Computed values

We ran r²SCAN+rVV10 on BiAlTe2 [P-3m1] and found that its energy of formation is -0.22 eV/atom.